- BaSrMg2 (Cm): PET-MAD-S 1.6 (machine-learned potential) formation enthalpy -0.02 eV per atom
- Ta3VW2N6 (Pmm2): DFT (r2SCAN) lattice parameter along the a axis 2.903 Å, unit cell dimension b 8.507 Å, c 4.998 Å
- ordered Mg0.5Cd0.25Zn0.25O (11-20) (No. 156), t_film = 6.7 Å: HSE06@PBE calculated band gap 3.01 eV
- Cd2ZnS3 (No. 5): DFT-PBEsol maximum phonon frequency at Γ (simulation cell) 311.4 cm-1